With DFT-PBEsol, we obtain for Bi2InGaO6 (No. 187) an atomic volume of 14.4 A^3/atom.